DFT results

[rev-vdW-DF2] Li2TeBr6 (R-3): hole mass (harmonic mean over directions) = 1.702 m_e, shear modulus (Hill average) = 9.19 GPa, Young's modulus (Hill average) = 23.05 GPa, elastic constant C11 = 38.63 GPa, elastic constant C12 = 10.34 GPa